Crystal	Space group	Case	Theory	Remark	¹⁷⁷Hf Fermi contact hyperfine interaction [MHz]	¹⁷⁷Hf anisotropic hyperfine parameter b (A∥ = a + 2b) [MHz]
monoclinic HfO2	P21/c	interstitial Mo, charge +2, spin 1, about Ci symmetry, nucleus: Hf with 7 O at 2.03 to 2.23 Å, 3.83 Å from the atom with the most spin, mean of 2 alike	HSE06	hardly checked against measurements for such a metal; the ground state is unsure; the isotropic part lacks core polarization	6.00	0.38